Relaxed structures from a DFT study of Mn on Si's site at the 30° Shockley partial in Si (Fd-3m)

They can include metastable forms and reference structures, such as a clean host or a free molecule. Learned potentials proposed many of the starting structures, and made any amorphous part.

The defect in the dipole's cell (MnSi575, charge +1, net moment 2 μB), relaxed in r2SCAN:
576
Lattice="20.5541 -18.8822 0.9265 19.5229 18.8822 -0.7957 0 0 15.3992" pbc="T T T"
Si 11.992 9.028 -0.322
Si 27.568 9.824 -0.261
Si 16.5 5.888 -0.153
Si 25.385 6.67 -0.172
Si 25.363 9.019 -0.182
Si 14.232 9.808 -0.207
Si 14.257 12.176 -0.189
Si 16.551 3.532 -0.086
Si 23.23 3.529 -0.07
Si 23.174 5.882 -0.123
Si 18.726 6.667 -0.124
Si 18.707 9.024 -0.141
Si 20.931 9.806 -0.135
Si 20.938 12.163 -0.108
Si 23.158 12.948 -0.132
Si 16.497 12.955 -0.125
Si 16.555 15.318 -0.053
Si 23.192 15.305 -0.067
Si 21.021 2.741 -0.046
Si 18.797 16.11 -0.024
Si 12.378 -0.409 0.141
Si 18.915 -0.396 0.082
Si 14.551 0.39 0.068
Si 21.12 0.387 0.061
Si 12.421 -2.777 0.267
Si 25.76 -2.746 0.25
Si 28.087 -6.66 0.399
Si 10.287 -6.034 0.438
Si 10.283 -3.725 0.438
Si 30.323 -3.443 0.436
Si 30.323 -5.837 0.498
Si 8.048 -6.726 0.557
Si 5.875 -2.773 0.67
Si 32.593 -2.712 0.809
Si 5.95 -0.392 0.847
Si 3.784 0.409 0.938
Si 39.538 -0.403 1.059
Si 37.345 0.406 1.104
Si 4.061 2.764 1.161
Si 6.33 3.529 1.242
Si 32.812 -0.356 1.268
Si 6.376 5.894 1.318
Si 33.079 3.683 1.519
Si 33.132 6.003 1.512
Si 8.625 6.647 1.516
Si 28.702 6.718 1.616
Si 28.688 9.056 1.636
Si 10.875 9.84 1.575
Si 9.184 -0.624 1.717
Si 10.949 2.694 1.679
Si 30.893 2.889 1.681
Si 13.136 5.879 1.678
Si 26.507 5.895 1.742
Si 15.357 9.03 1.731
Si 13.173 3.516 1.761
Si 26.551 3.542 1.794
Si 19.844 5.881 1.81
Si 15.367 6.667 1.756
Si 22.061 6.663 1.802
Si 22.038 9.016 1.787
Si 17.588 9.81 1.778
Si 24.254 9.798 1.752
Si 24.254 12.148 1.775
Si 17.605 12.172 1.805
Si 19.835 12.954 1.824
Si 28.829 -0.374 1.945
Si 24.481 0.39 1.94
Si 17.681 2.744 1.862
Si 24.352 2.744 1.855
Si 19.899 3.526 1.868
Si 19.884 15.312 1.895
Si 22.109 16.107 1.88
Si 15.596 -0.398 2.042
Si 22.274 -0.399 1.977
Si 11.244 0.368 2.037
Si 17.802 0.392 2.004
Si 17.93 -16.105 2.079
Si 20.175 -15.314 2.069
Si 20.179 -3.531 2.113
Si 15.725 -2.752 2.129
Si 22.397 -2.751 2.118
Si 20.239 -12.957 2.153
Si 22.471 -12.177 2.168
Si 15.829 -12.136 2.219
Si 15.825 -9.79 2.238
Si 22.487 -9.816 2.198
Si 18.043 -9.015 2.198
Si 24.72 -9.04 2.244
Si 18.017 -6.663 2.183
Si 24.709 -6.677 2.221
Si 13.57 -5.903 2.246
Si 20.236 -5.885 2.171
Si 13.526 -3.549 2.194
Si 26.902 -3.525 2.216
Si 26.941 -5.89 2.298
Si 9.168 -2.884 2.329
Si 29.127 -2.702 2.296
Si 30.887 0.625 2.273
Si 29.2 -9.852 2.399
Si 11.387 -9.062 2.354
Si 11.375 -6.723 2.374
Si 31.449 -6.658 2.456
Si 6.941 -5.957 2.501
Si 6.959 -3.618 2.546
Si 33.697 -5.9 2.648
Si 33.743 -3.53 2.723
Si 7.254 0.365 2.696
Si 36.011 -2.768 2.806
Si 2.711 -0.406 2.855
Si 0.518 0.4 2.904
Si 36.285 -0.41 3.029
Si 34.121 0.392 3.118
Si 7.476 2.705 3.15
Si 34.204 2.768 3.331
Si 9.746 3.432 3.535
Si 9.752 5.824 3.475
Si 32.018 6.745 3.458
Si 11.992 9.029 3.527
Si 29.774 3.724 3.573
Si 29.785 6.032 3.556
Si 11.987 6.648 3.575
Si 14.229 9.815 3.642
Si 27.582 9.811 3.589
Si 14.318 2.737 3.727
Si 27.642 2.769 3.728
Si 16.496 5.883 3.697
Si 23.184 5.882 3.725
Si 18.722 6.665 3.726
Si 25.395 6.673 3.676
Si 18.707 9.024 3.706
Si 25.369 9.023 3.667
Si 20.931 9.807 3.714
Si 14.251 12.186 3.663
Si 20.944 12.164 3.739
Si 23.167 12.95 3.715
Si 16.493 12.956 3.732
Si 27.695 0.401 3.844
Si 21.029 2.743 3.803
Si 16.545 3.525 3.767
Si 23.237 3.528 3.779
Si 16.546 15.316 3.808
Si 23.213 15.308 3.777
Si 18.786 16.107 3.834
Si 18.957 -0.393 3.92
Si 25.523 -0.399 3.914
Si 14.438 0.387 3.949
Si 21.162 0.39 3.9
Si 21.263 -16.115 3.989
Si 16.882 -15.304 4.046
Si 23.51 -15.321 4.016
Si 19.057 -2.747 4.028
Si 12.225 -0.427 4.047
Si 23.575 -12.962 4.096
Si 16.921 -12.949 4.119
Si 19.14 -12.166 4.089
Si 19.147 -9.809 4.118
Si 21.371 -9.03 4.12
Si 21.351 -6.673 4.105
Si 16.904 -5.886 4.109
Si 23.577 -5.897 4.131
Si 16.849 -3.534 4.054
Si 23.525 -3.541 4.065
Si 12.414 -2.773 4.125
Si 25.745 -2.747 4.104
Si 25.818 -12.188 4.16
Si 25.843 -9.82 4.182
Si 14.714 -9.018 4.174
Si 14.693 -6.67 4.161
Si 28.092 -6.661 4.248
Si 12.505 -9.809 4.26
Si 28.083 -9.041 4.297
Si 10.244 -5.914 4.297
Si 30.33 -5.842 4.344
Si 10.224 -3.553 4.302
Si 30.343 -3.453 4.28
Si 8.045 -6.725 4.409
Si 5.916 -2.793 4.513
Si 32.627 -2.733 4.647
Si 6.129 -0.431 4.634
Si 3.92 0.39 4.74
Si 30.934 0.613 4.726
Si 32.986 -0.403 5.017
Si 39.49 -0.407 4.951
Si 37.297 0.398 5.015
Si 4.078 2.755 4.998
Si 6.342 3.518 5.074
Si 6.384 5.886 5.159
Si 33.129 3.62 5.277
Si 33.144 5.956 5.339
Si 30.932 2.864 5.389
Si 8.63 6.644 5.361
Si 10.874 9.839 5.425
Si 10.92 2.68 5.544
Si 13.126 5.868 5.53
Si 28.695 6.726 5.52
Si 28.686 9.063 5.513
Si 13.157 3.5 5.615
Si 26.5 5.9 5.602
Si 15.361 6.659 5.604
Si 22.065 6.663 5.649
Si 15.356 9.022 5.576
Si 22.038 9.016 5.636
Si 17.589 9.803 5.627
Si 24.254 9.796 5.602
Si 24.249 12.145 5.629
Si 28.986 -0.36 5.695
Si 17.687 2.746 5.709
Si 24.343 2.745 5.717
Si 19.904 3.528 5.717
Si 26.538 3.548 5.653
Si 19.847 5.883 5.658
Si 17.61 12.163 5.651
Si 19.84 12.95 5.671
Si 19.894 15.308 5.738
Si 22.121 16.106 5.72
Si 15.632 -0.397 5.847
Si 17.829 0.394 5.825
Si 24.443 0.391 5.835
Si 20.182 -15.316 5.934
Si 22.247 -0.401 5.856
Si 17.956 -16.115 5.952
Si 20.238 -12.958 6.006
Si 22.467 -12.172 6.021
Si 22.488 -9.813 6.048
Si 18.04 -9.02 6.047
Si 18.014 -6.668 6.036
Si 20.231 -5.888 6.023
Si 13.533 -3.551 6.043
Si 20.175 -3.534 5.966
Si 15.73 -2.751 5.972
Si 22.391 -2.754 5.971
Si 11.087 0.348 5.987
Si 15.829 -12.148 6.058
Si 15.825 -9.799 6.086
Si 24.721 -9.034 6.095
Si 24.715 -6.67 6.07
Si 13.575 -5.903 6.091
Si 26.949 -5.881 6.144
Si 26.917 -3.513 6.061
Si 29.153 -2.693 6.129
Si 29.201 -9.855 6.248
Si 11.384 -9.057 6.191
Si 11.377 -6.722 6.181
Si 31.444 -6.66 6.31
Si 9.142 -2.876 6.308
Si 6.936 -5.961 6.357
Si 6.941 -3.624 6.425
Si 33.69 -5.902 6.509
Si 33.73 -3.534 6.588
Si 7.088 0.392 6.649
Si 35.992 -2.768 6.667
Si 2.777 -0.407 6.653
Si 0.584 0.398 6.716
Si 36.154 -0.404 6.926
Si 9.14 -0.622 6.96
Si 33.948 0.417 7.033
Si 7.445 2.722 7.019
Si 34.166 2.777 7.177
Si 9.744 5.828 7.328
Si 32.033 6.717 7.289
Si 9.729 3.44 7.391
Si 29.853 3.548 7.395
Si 29.834 5.907 7.397
Si 11.983 6.646 7.426
Si 11.992 9.025 7.375
Si 27.568 9.822 7.445
Si 16.5 5.889 7.546
Si 25.386 6.67 7.533
Si 25.363 9.019 7.52
Si 14.233 9.802 7.489
Si 14.26 12.167 7.504
Si 27.849 0.416 7.635
Si 14.331 2.738 7.573
Si 27.664 2.763 7.566
Si 16.551 3.532 7.614
Si 23.233 3.53 7.637
Si 23.176 5.882 7.579
Si 18.726 6.667 7.576
Si 18.707 9.024 7.558
Si 20.931 9.805 7.564
Si 20.938 12.162 7.591
Si 16.5 12.947 7.575
Si 23.158 12.948 7.567
Si 16.56 15.307 7.646
Si 23.192 15.304 7.632
Si 25.636 -0.397 7.732
Si 21.024 2.741 7.657
Si 18.801 16.104 7.677
Si 21.291 -16.117 7.835
Si 12.378 -0.409 7.841
Si 18.915 -0.396 7.782
Si 14.55 0.391 7.768
Si 21.12 0.388 7.762
Si 16.863 -15.316 7.896
Si 23.53 -15.324 7.859
Si 23.582 -12.964 7.939
Si 19.134 -12.171 7.938
Si 16.84 -3.534 7.906
Si 23.531 -3.536 7.912
Si 19.049 -2.749 7.879
Si 25.757 -2.748 7.949
Si 16.912 -12.958 7.967
Si 25.824 -12.195 8.004
Si 19.147 -9.813 7.966
Si 25.845 -9.826 8.029
Si 14.709 -9.029 8.021
Si 21.371 -9.031 7.97
Si 14.683 -6.679 8.013
Si 21.355 -6.673 7.953
Si 16.893 -5.888 7.959
Si 23.581 -5.893 7.979
Si 12.421 -2.776 7.968
Si 12.497 -9.818 8.105
Si 28.083 -9.044 8.145
Si 28.086 -6.663 8.098
Si 10.287 -6.035 8.145
Si 10.283 -3.725 8.141
Si 30.326 -3.451 8.135
Si 30.321 -5.842 8.196
Si 8.048 -6.727 8.26
Si 5.876 -2.775 8.37
Si 32.596 -2.725 8.512
Si 5.95 -0.393 8.546
Si 3.785 0.408 8.637
Si 39.552 -0.41 8.761
Si 37.362 0.393 8.81
Si 4.062 2.762 8.86
Si 6.33 3.528 8.942
Si 32.816 -0.385 8.964
Si 6.376 5.892 9.017
Si 33.12 3.602 9.145
Si 33.141 5.941 9.195
Si 8.625 6.644 9.216
Si 28.71 6.711 9.324
Si 28.693 9.051 9.341
Si 10.874 9.833 9.273
Si 9.184 -0.624 9.417
Si 10.948 2.694 9.379
Si 30.913 2.871 9.364
Si 13.135 5.879 9.377
Si 26.513 5.894 9.446
Si 15.357 9.028 9.431
Si 13.172 3.516 9.46
Si 26.568 3.542 9.504
Si 19.844 5.881 9.51
Si 15.367 6.666 9.455
Si 22.061 6.664 9.503
Si 22.038 9.017 9.487
Si 17.589 9.808 9.48
Si 24.253 9.799 9.453
Si 24.253 12.148 9.475
Si 17.606 12.168 9.506
Si 19.835 12.951 9.525
Si 28.829 -0.383 9.642
Si 24.48 0.39 9.64
Si 17.68 2.745 9.562
Si 24.364 2.744 9.562
Si 19.899 3.527 9.569
Si 19.886 15.309 9.596
Si 22.111 16.106 9.58
Si 15.596 -0.398 9.742
Si 22.274 -0.399 9.677
Si 11.244 0.368 9.737
Si 17.802 0.393 9.704
Si 17.971 -16.119 9.785
Si 20.193 -15.319 9.773
Si 20.242 -12.961 9.85
Si 20.179 -3.533 9.812
Si 15.725 -2.752 9.829
Si 22.396 -2.752 9.816
Si 15.826 -12.155 9.908
Si 22.471 -12.178 9.866
Si 15.824 -9.805 9.933
Si 22.487 -9.818 9.896
Si 18.039 -9.023 9.894
Si 24.719 -9.042 9.942
Si 18.016 -6.669 9.88
Si 24.707 -6.679 9.92
Si 13.57 -5.903 9.945
Si 20.234 -5.888 9.869
Si 13.526 -3.549 9.894
Si 26.898 -3.531 9.913
Si 26.938 -5.894 9.996
Si 9.167 -2.883 10.03
Si 29.121 -2.712 9.99
Si 30.89 0.608 9.957
Si 29.199 -9.856 10.098
Si 11.393 -9.073 10.062
Si 11.378 -6.731 10.079
Si 31.447 -6.668 10.154
Si 6.941 -5.957 10.202
Si 6.959 -3.618 10.246
Si 33.7 -5.925 10.344
Si 33.747 -3.565 10.408
Si 7.253 0.365 10.396
Si 36.012 -2.786 10.505
Si 2.716 -0.407 10.556
Si 0.525 0.398 10.606
Si 36.294 -0.43 10.726
Si 34.126 0.357 10.809
Si 7.475 2.705 10.85
Si 34.219 2.733 11.008
Si 32.044 6.698 11.15
Si 9.746 3.432 11.236
Si 9.751 5.823 11.175
Si 11.991 9.028 11.228
Si 29.834 3.705 11.279
Si 29.802 6.014 11.263
Si 11.987 6.647 11.275
Si 14.23 9.809 11.344
Si 27.583 9.809 11.29
Si 14.317 2.737 11.427
Si 27.68 2.764 11.434
Si 16.494 5.884 11.398
Si 23.185 5.882 11.425
Si 18.721 6.665 11.426
Si 25.397 6.673 11.376
Si 18.706 9.023 11.407
Si 25.369 9.023 11.367
Si 20.93 9.807 11.414
Si 14.251 12.179 11.364
Si 20.944 12.165 11.44
Si 16.493 12.95 11.433
Si 23.166 12.95 11.415
Si 27.697 0.396 11.541
Si 21.03 2.742 11.502
Si 16.543 3.526 11.466
Si 23.24 3.528 11.479
Si 16.547 15.311 11.508
Si 23.213 15.308 11.477
Si 18.786 16.105 11.533
Si 18.957 -0.394 11.619
Si 25.524 -0.4 11.612
Si 14.438 0.387 11.649
Si 21.162 0.389 11.599
Si 21.274 -16.118 11.691
Si 16.891 -15.317 11.733
Si 23.516 -15.322 11.72
Si 19.057 -2.748 11.727
Si 12.225 -0.427 11.747
Si 16.921 -12.958 11.812
Si 23.575 -12.963 11.794
Si 19.139 -12.17 11.783
Si 19.146 -9.812 11.814
Si 21.37 -9.032 11.818
Si 21.35 -6.675 11.803
Si 16.903 -5.888 11.806
Si 23.576 -5.898 11.83
Si 16.848 -3.536 11.753
Si 23.524 -3.541 11.764
Si 12.414 -2.773 11.824
Si 25.745 -2.748 11.802
Si 25.817 -12.191 11.86
Si 25.84 -9.824 11.881
Si 14.714 -9.023 11.866
Si 14.692 -6.674 11.858
Si 28.084 -6.671 11.947
Si 12.517 -9.845 11.96
Si 28.08 -9.049 11.996
Si 10.245 -5.915 11.996
Si 30.321 -5.861 12.041
Si 10.224 -3.554 12.001
Si 30.325 -3.479 11.973
Si 8.046 -6.726 12.109
Si 5.916 -2.793 12.212
Si 32.609 -2.799 12.319
Si 6.13 -0.431 12.335
Si 3.921 0.39 12.443
Si 30.932 0.59 12.413
Si 32.96 -0.486 12.664
Si 39.492 -0.408 12.651
Si 37.298 0.394 12.71
Si 4.08 2.754 12.702
Si 6.344 3.518 12.776
Si 6.384 5.886 12.859
Si 33.209 3.565 12.985
Si 30.987 2.827 13.12
Si 33.165 5.921 13.059
Si 8.63 6.644 13.062
Si 10.873 9.838 13.126
Si 10.921 2.68 13.244
Si 13.126 5.869 13.231
Si 28.701 6.72 13.216
Si 28.69 9.058 13.21
Si 13.157 3.501 13.315
Si 26.55 3.545 13.346
Si 26.504 5.898 13.3
Si 15.36 6.659 13.306
Si 22.063 6.663 13.347
Si 15.355 9.023 13.28
Si 22.037 9.016 13.335
Si 17.588 9.804 13.329
Si 24.253 9.796 13.301
Si 24.249 12.145 13.329
Si 28.983 -0.368 13.39
Si 17.685 2.746 13.408
Si 24.35 2.744 13.414
Si 19.902 3.527 13.415
Si 19.846 5.882 13.357
Si 17.61 12.164 13.353
Si 19.839 12.952 13.372
Si 19.892 15.31 13.439
Si 22.12 16.107 13.421
Si 15.631 -0.398 13.546
Si 17.828 0.394 13.524
Si 24.446 0.39 13.534
Si 17.953 -16.117 13.644
Si 20.185 -15.312 13.633
Si 22.248 -0.401 13.556
Si 20.236 -12.955 13.703
Si 22.468 -12.171 13.72
Si 15.835 -12.143 13.749
Si 22.487 -9.811 13.747
Si 18.042 -9.019 13.744
Si 18.014 -6.666 13.734
Si 20.232 -5.888 13.722
Si 13.533 -3.553 13.742
Si 20.175 -3.533 13.665
Si 15.73 -2.752 13.67
Si 22.392 -2.753 13.67
Si 11.088 0.349 13.687
Si 15.824 -9.795 13.781
Si 24.721 -9.034 13.794
Si 24.714 -6.671 13.77
Si 13.576 -5.906 13.788
Si 26.948 -5.883 13.843
Si 26.915 -3.515 13.76
Si 29.152 -2.701 13.826
Si 29.199 -9.856 13.948
Si 11.389 -9.067 13.88
Si 11.379 -6.729 13.875
Si 31.441 -6.661 14.011
Si 9.142 -2.874 14.006
Si 6.935 -5.96 14.056
Si 6.941 -3.622 14.125
Si 33.688 -5.906 14.21
Si 33.725 -3.535 14.285
Si 7.089 0.393 14.349
Si 35.986 -2.765 14.361
Si 2.774 -0.405 14.354
Si 0.581 0.399 14.417
Si 36.137 -0.386 14.615
Si 33.882 0.337 14.639
Si 9.14 -0.621 14.66
Si 7.446 2.723 14.721
Mn 34.176 2.698 14.991
Si 9.745 5.829 15.029
Si 32.033 6.717 14.983
Si 9.731 3.441 15.092
Si 29.862 3.541 15.093
Si 29.835 5.903 15.095
Si 11.983 6.648 15.126
Si 27.853 0.416 15.333
Si 14.331 2.737 15.273
Si 27.667 2.763 15.264
Si 25.638 -0.396 15.432
Si 21.283 -16.115 15.537
Si 23.526 -15.323 15.561
Si 16.875 -15.245 15.569
Si 23.58 -12.963 15.639
Si 19.151 -12.149 15.639
Si 16.84 -3.534 15.605
Si 23.533 -3.533 15.612
Si 19.049 -2.749 15.579
Si 16.922 -12.907 15.669
Si 25.823 -12.194 15.704
Si 19.152 -9.795 15.667
Si 25.844 -9.824 15.729
Si 14.709 -9.029 15.719
Si 21.377 -9.023 15.67
Si 14.682 -6.678 15.711
Si 21.357 -6.666 15.653
Si 16.894 -5.888 15.659
Si 23.584 -5.89 15.679
Si 12.495 -9.816 15.799
Si 28.083 -9.042 15.845
